Ba₃O₂S (space group P-3m1) | r²SCAN (remark: without LO-TO splitting) | top optical phonon 355 cm⁻¹